Calculated properties

a 3-atom Ta cluster on bare cubic TaN(100), distorted, lowest flat-lying form | PBEsol (remark: a soft, vacancy-free slab, unlike the real crystal) | shortest Ta-Ta distance within the cluster 2.62 Å | shortest distance to a surface N atom 1.99 Å | net Bader charge on the cluster 0.86 e | net Hirshfeld spin moment on the cluster 0.0 μB | adhesion energy against the free cluster frozen in this shape (positive if bound) 13.12 eV